Simulation summary

α-quartz silicon(IV) oxide [P3221], germanium-magnesium pair (Ge_Si–Mg_Si), lowest formation energy configuration for each q by hybrid DFT (HSE06) (remark: depends on the cell's size; not checked against measurements) → lowest principal value of the elastic dipole (positive if it expands the crystal) (charge 0) -8.7 eV, middle principal value of the elastic dipole (positive if it expands the crystal) (charge 0) 8.6 eV, highest principal value of the elastic dipole (positive if it expands the crystal) (charge 0) 16.9 eV
elemental silicon (Si), bismuth-platinum pair (Bi_Si–Pt_Si), lowest formation energy configuration for each q by hybrid DFT (HSE06) (remark: the spin is unsure) → lowest principal value of the elastic dipole (positive if it expands the crystal) (charge +1, Fermi level at the valence band top) 2.7 eV, middle principal value of the elastic dipole (positive if it expands the crystal) (charge +1, Fermi level at the valence band top) 2.7 eV, highest principal value of the elastic dipole (positive if it expands the crystal) (charge +1, Fermi level at the valence band top) 19.8 eV
4H-carborundum, gallium-gallium pair (Ga_Si–Ga_Si), lowest formation energy configuration for each q by DFT (r2SCAN) (remark: the pair may not be bound; not checked against measurements) → lowest principal value of the elastic dipole (positive if it expands the crystal) (charge -2, Fermi level at the valence band top) 9.7 eV, middle principal value of the elastic dipole (positive if it expands the crystal) (charge -2, Fermi level at the valence band top) 10.4 eV, highest principal value of the elastic dipole (positive if it expands the crystal) (charge -2, Fermi level at the valence band top) 18.5 eV
hafnium zirconate (HfZrO4) [Pc], gallium-yttrium pair (Ga_Hf–Y_Zr), atomically ordered alloy, global-minimum geometry for each charge state q by DD-r²SCAN (remark: not checked against measurements) → lowest principal value of the elastic dipole (positive if it expands the crystal) (charge 0) 5.8 eV, middle principal value of the elastic dipole (positive if it expands the crystal) (charge 0) 13.7 eV, highest principal value of the elastic dipole (positive if it expands the crystal) (charge 0) 16.3 eV
β-Ga2O3 [C2/m], Hf on Ga's site next to N on O's site, in its lowest form at each charge by DFT (r2SCAN) (remark: not checked against measurements) → lowest principal value of the elastic dipole (positive if it expands the crystal) (charge 0) 10.4 eV, middle principal value of the elastic dipole (positive if it expands the crystal) (charge 0) 11.5 eV, highest principal value of the elastic dipole (positive if it expands the crystal) (charge 0) 13.4 eV
monoclinic zirconium(IV) oxide [P21/c], molybdenum substituting for zirconium (Mo_Zr), lowest formation energy configuration for each q by DFT (r2SCAN) (remark: the supercell may bias an open shell's anisotropy; not checked against measurements) → lowest principal value of the elastic dipole (positive if it expands the crystal) (charge 0) -5.9 eV, middle principal value of the elastic dipole (positive if it expands the crystal) (charge 0) -5.3 eV, highest principal value of the elastic dipole (positive if it expands the crystal) (charge 0) -2.5 eV
zinc-blende CdTe [F-43m], F on Te's site next to a vacancy of Cd, in its lowest form at each charge by DFT (r2SCAN) (remark: not checked against measurements) → lowest principal value of the elastic dipole (positive if it expands the crystal) (charge +1, Fermi level at the valence band top) -7.3 eV, middle principal value of the elastic dipole (positive if it expands the crystal) (charge +1, Fermi level at the valence band top) 0.1 eV, highest principal value of the elastic dipole (positive if it expands the crystal) (charge +1, Fermi level at the valence band top) 1.8 eV
rhombohedral perovskite lanthanum aluminium oxide, ruthenium in an interstitial position (Ru_i), at the global minimum of its migration energy profile by DFT (r2SCAN) (remark: rough, as the host's stress is far from linear; a rival form or path lies close; the supercell may bias an open shell's anisotropy; depends on the cell's size; not checked against measurements) → lowest principal value of the elastic dipole (positive if it expands the crystal) (charge +1, Fermi level at the valence band top) 20.5 eV, middle principal value of the elastic dipole (positive if it expands the crystal) (charge +1, Fermi level at the valence band top) 23.0 eV, highest principal value of the elastic dipole (positive if it expands the crystal) (charge +1, Fermi level at the valence band top) 34.0 eV
gallium mononitride (GaN), beryllium-beryllium pair (Be_Ga–Be_Ga), lowest formation energy configuration for each q by DFT (r2SCAN) (remark: the pair may not be bound; not checked against measurements) → lowest principal value of the elastic dipole (positive if it expands the crystal) (charge -2, Fermi level at the valence band top) -18.5 eV, middle principal value of the elastic dipole (positive if it expands the crystal) (charge -2, Fermi level at the valence band top) -18.1 eV, highest principal value of the elastic dipole (positive if it expands the crystal) (charge -2, Fermi level at the valence band top) -12.1 eV
θ-Al2O3 [C2/m], Hf on Al's site next to a vacancy of Al, in its lowest form at each charge by hybrid DFT (HSE06) (remark: not checked against measurements) → lowest principal value of the elastic dipole (positive if it expands the crystal) (charge -2, Fermi level at the valence band top) -18.2 eV, middle principal value of the elastic dipole (positive if it expands the crystal) (charge -2, Fermi level at the valence band top) 15.3 eV, highest principal value of the elastic dipole (positive if it expands the crystal) (charge -2, Fermi level at the valence band top) 20.3 eV
germanium (Ge), bismuth-bismuth pair (Bi_Ge–Bi_Ge), lowest formation energy configuration for each q by DD-r²SCAN (remark: the pair may not be bound) → lowest principal value of the elastic dipole (positive if it expands the crystal) (charge +2, Fermi level at the valence band top) 15.4 eV, middle principal value of the elastic dipole (positive if it expands the crystal) (charge +2, Fermi level at the valence band top) 17.2 eV, highest principal value of the elastic dipole (positive if it expands the crystal) (charge +2, Fermi level at the valence band top) 17.2 eV
HfO2 [Pca21], Ta on Hf's site next to Y on Hf's site, in its lowest form at each charge by hybrid DFT (HSE06) (remark: the supercell may bias an open shell's anisotropy; not checked against measurements) → lowest principal value of the elastic dipole (positive if it expands the crystal) (charge -1, Fermi level at the valence band top) 3.8 eV, middle principal value of the elastic dipole (positive if it expands the crystal) (charge -1, Fermi level at the valence band top) 9.4 eV, highest principal value of the elastic dipole (positive if it expands the crystal) (charge -1, Fermi level at the valence band top) 11.4 eV
gallium monoarsenide (GaAs), arsenic-beryllium pair (As_Ga–Be_Ga), lowest formation energy configuration for each q by DD-r²SCAN → lowest principal value of the elastic dipole (positive if it expands the crystal) (charge -1, Fermi level at the valence band top) -1.9 eV, middle principal value of the elastic dipole (positive if it expands the crystal) (charge -1, Fermi level at the valence band top) -1.4 eV, highest principal value of the elastic dipole (positive if it expands the crystal) (charge -1, Fermi level at the valence band top) 1.0 eV
gallium monophosphide (GaP), cadmium-cadmium pair (Cd_Ga–Cd_Ga), lowest formation energy configuration for each q by hybrid DFT (HSE06) (remark: the pair may not be bound; not checked against measurements) → lowest principal value of the elastic dipole (positive if it expands the crystal) (charge -2, Fermi level at the valence band top) 9.5 eV, middle principal value of the elastic dipole (positive if it expands the crystal) (charge -2, Fermi level at the valence band top) 10.1 eV, highest principal value of the elastic dipole (positive if it expands the crystal) (charge -2, Fermi level at the valence band top) 10.7 eV
aluminium nitride (AlN), lithium-zinc pair (Li_Al–Zn_Al), lowest formation energy configuration for each q by hybrid DFT (HSE06) (remark: not checked against measurements) → lowest principal value of the elastic dipole (positive if it expands the crystal) (charge -1, Fermi level at the valence band top) 2.4 eV, middle principal value of the elastic dipole (positive if it expands the crystal) (charge -1, Fermi level at the valence band top) 14.5 eV, highest principal value of the elastic dipole (positive if it expands the crystal) (charge -1, Fermi level at the valence band top) 17.3 eV
CuAu-I ordered GaInAs2 [P-4m2], tantalum substituting for gallium (Ta_Ga), atomically ordered alloy, global-minimum geometry for each charge state q by DD-r²SCAN (remark: not checked against measurements) → lowest principal value of the elastic dipole (positive if it expands the crystal) (charge +1, Fermi level at the valence band top) 0.2 eV, middle principal value of the elastic dipole (positive if it expands the crystal) (charge +1, Fermi level at the valence band top) 4.9 eV, highest principal value of the elastic dipole (positive if it expands the crystal) (charge +1, Fermi level at the valence band top) 4.9 eV
gallium(III) antimonide (GaSb), zinc-hydrogen pair (Zn_Ga–H_i), lowest formation energy configuration for each q by hybrid DFT (HSE06) (remark: not checked against measurements) → lowest principal value of the elastic dipole (positive if it expands the crystal) (charge 0) 3.6 eV, middle principal value of the elastic dipole (positive if it expands the crystal) (charge 0) 3.6 eV, highest principal value of the elastic dipole (positive if it expands the crystal) (charge 0) 4.8 eV
cubic zinc monosulfide, bromine in an interstitial position (Br_i), at the global minimum of its migration energy profile by DFT-PBEsol (remark: not checked against measurements) → lowest principal value of the elastic dipole (positive if it expands the crystal) (charge +1, Fermi level at the valence band top) 12.2 eV, middle principal value of the elastic dipole (positive if it expands the crystal) (charge +1, Fermi level at the valence band top) 14.8 eV, highest principal value of the elastic dipole (positive if it expands the crystal) (charge +1, Fermi level at the valence band top) 22.2 eV
cubic yttrium sesquioxide, calcium in an interstitial position (Ca_i), at the global minimum of its migration energy profile by DFT-PBEsol (remark: not checked against measurements) → lowest principal value of the elastic dipole (positive if it expands the crystal) (charge +2, Fermi level at the valence band top) 9.0 eV, middle principal value of the elastic dipole (positive if it expands the crystal) (charge +2, Fermi level at the valence band top) 9.0 eV, highest principal value of the elastic dipole (positive if it expands the crystal) (charge +2, Fermi level at the valence band top) 11.1 eV
rutile tin(IV) oxide, aluminum-aluminum pair (Al_Sn–Al_Sn), lowest formation energy configuration for each q by hybrid DFT (HSE06) (remark: the pair may not be bound; not checked against measurements) → lowest principal value of the elastic dipole (positive if it expands the crystal) (charge -2, Fermi level at the valence band top) -26.3 eV, middle principal value of the elastic dipole (positive if it expands the crystal) (charge -2, Fermi level at the valence band top) -16.7 eV, highest principal value of the elastic dipole (positive if it expands the crystal) (charge -2, Fermi level at the valence band top) -15.7 eV
cubic diamond (carbon), sulfur-vacancy pair (S_C–V_C), lowest formation energy configuration for each q by DFT (r2SCAN) → lowest principal value of the elastic dipole (positive if it expands the crystal) (charge -1, Fermi level at the valence band top) -16.4 eV, middle principal value of the elastic dipole (positive if it expands the crystal) (charge -1, Fermi level at the valence band top) 21.1 eV, highest principal value of the elastic dipole (positive if it expands the crystal) (charge -1, Fermi level at the valence band top) 21.1 eV
sinoite (disilicon dinitride oxide), aluminum-oxygen pair (Al_Si–O_N), lowest formation energy configuration for each q by DFT (r2SCAN) (remark: not checked against measurements) → lowest principal value of the elastic dipole (positive if it expands the crystal) (charge 0) 0.1 eV, middle principal value of the elastic dipole (positive if it expands the crystal) (charge 0) 2.7 eV, highest principal value of the elastic dipole (positive if it expands the crystal) (charge 0) 5.5 eV
alpha-quartz GeO2 [P3121], S on O's site, in its lowest form at each charge by DD-r²SCAN (remark: not checked against measurements) → lowest principal value of the elastic dipole (positive if it expands the crystal) (charge 0) 2.2 eV, middle principal value of the elastic dipole (positive if it expands the crystal) (charge 0) 3.6 eV, highest principal value of the elastic dipole (positive if it expands the crystal) (charge 0) 8.0 eV
aluminium arsenide (AlAs), vacancy-hydrogen pair (V_Al–H_i), lowest formation energy configuration for each q by hybrid DFT (HSE06) (remark: the spin is unsure; not checked against measurements) → lowest principal value of the elastic dipole (positive if it expands the crystal) (charge 0) -2.2 eV, middle principal value of the elastic dipole (positive if it expands the crystal) (charge 0) -2.2 eV, highest principal value of the elastic dipole (positive if it expands the crystal) (charge 0) 2.6 eV
rock-salt tantalum(IV) carbide, copper substituting for tantalum (Cu_Ta) by RPBE (remark: not checked against measurements) → lowest principal value of the elastic dipole (positive if it expands the crystal) -0.8 eV, middle principal value of the elastic dipole (positive if it expands the crystal) -0.8 eV, highest principal value of the elastic dipole (positive if it expands the crystal) 0.1 eV
zinc telluride (ZnTe), aluminum-aluminum pair (Al_Zn–Al_Zn), lowest formation energy configuration for each q by DFT (r2SCAN) (remark: the pair may not be bound; not checked against measurements) → lowest principal value of the elastic dipole (positive if it expands the crystal) (charge +2, Fermi level at the valence band top) 4.9 eV, middle principal value of the elastic dipole (positive if it expands the crystal) (charge +2, Fermi level at the valence band top) 5.1 eV, highest principal value of the elastic dipole (positive if it expands the crystal) (charge +2, Fermi level at the valence band top) 5.1 eV
magnesium monoxide (MgO), gallium-vacancy pair (Ga_Mg–V_Mg), lowest formation energy configuration for each q by hybrid DFT (HSE06) (remark: not checked against measurements) → lowest principal value of the elastic dipole (positive if it expands the crystal) (charge -1, Fermi level at the valence band top) -0.5 eV, middle principal value of the elastic dipole (positive if it expands the crystal) (charge -1, Fermi level at the valence band top) 1.1 eV, highest principal value of the elastic dipole (positive if it expands the crystal) (charge -1, Fermi level at the valence band top) 1.3 eV
HfSiO4 [I41/amd], B on Si's site next to F on O's site, in its lowest form at each charge by HSEsol (remark: not checked against measurements) → lowest principal value of the elastic dipole (positive if it expands the crystal) (charge 0) -11.4 eV, middle principal value of the elastic dipole (positive if it expands the crystal) (charge 0) -8.3 eV, highest principal value of the elastic dipole (positive if it expands the crystal) (charge 0) -0.3 eV
zinc monoselenide (ZnSe), zinc-site vacancy (V_Zn), lowest formation energy configuration for each q by hybrid DFT (HSE06) (remark: not checked against measurements) → lowest principal value of the elastic dipole (positive if it expands the crystal) (charge 0) -3.4 eV, middle principal value of the elastic dipole (positive if it expands the crystal) (charge 0) 1.4 eV, highest principal value of the elastic dipole (positive if it expands the crystal) (charge 0) 3.7 eV
cubic BAs [F-43m], interstitial Br, in the lowest form on its migration path by hybrid DFT (HSE06) (remark: not checked against measurements) → lowest principal value of the elastic dipole (positive if it expands the crystal) (charge +1, Fermi level at the valence band top) 10.9 eV, middle principal value of the elastic dipole (positive if it expands the crystal) (charge +1, Fermi level at the valence band top) 15.5 eV, highest principal value of the elastic dipole (positive if it expands the crystal) (charge +1, Fermi level at the valence band top) 51.3 eV